Calculated properties

Task: estimate the PBE result for neutral H_i in tetragonal Ge1 Si1 W1 in I4mm (periodic cell with 27 atoms).
Answer: electronic density of states near the Fermi level (within about 0.4 eV) 0.189 states/eV per atom

Task: estimate the PBE result for the (001) surface of rock-salt calcium sulphide in Fm-3m (d_slab = 14.1 Å).
Answer: E_vac − E_CBM 2.41 eV

Q: What does PBEsol give for RbSbO3 in Pm-3m?
A: The volume per atom is 13.2 Å^3/atom.

Task: estimate the r²SCAN result for the (001) surface of B20 cobalt monogermanide in P2_13 (d_slab = 9.3 Å).
Answer: surface energy σ 1.14 J m⁻²

Task: estimate the r2SCAN+D3(BJ) result for a sheet of Ga2TeSe in P-3m1 (4 layers).
Answer: E_vac − E_CBM 3.92 eV

Task: estimate the RPBE result for a sheet of TiS2 in P-3m1 (2 layers).
Answer: workfunction 5.70 eV

Task: estimate the AM05 result for neutral V_Zn in orthorhombic La1 Th3 Zn2 in Fmm2 (periodic cell with 24 atoms).
Answer: electronic density of states near the Fermi level (within about 0.4 eV) 1.242 states/eV per atom

Q: What does PET-OMAD-S (machine-learned potential) give for neutral Ge_i in triclinic ordered Si0.5Ge0.5 in P1 (32-atom host supercell, Si-rich regime)?
A: The formation enthalpy is 3.27 eV.

Q: What does revPBE+D3(BJ) give for the (11-20) surface of MgCdZn3S5 in R3m (7.8 Å film)?
A: The ionization potential (IP) is 5.95 eV.

Q: What does SevenNet-l3i5 (machine-learned potential) give for monoclinic ordered CuHf0.5Zr1.5 in Cm (remark: doubtful: it relaxed to a cell whose proportions differ from the given one's by over 8%)?
A: The formation energy is -0.10 eV atom⁻¹.

Q: What does PBE+D3(BJ) give for an atomically thin sheet of 2H-tantalum(IV) sulfide (2-layer slab)?
A: The cleavage energy E_cl is 0.55 J m⁻².

Q: What does PBE give for rhombohedral ordered Cs1.5Rb2.5PbCl6 in R32?
A: The orientationally averaged effective hole mass (harmonic average) is 3.760 m_e and the energy of mixing ΔE_mix (reference states: Cs4PbCl6 and Rb4PbCl6, both in space group R-3c) is -1.517 meV per atom.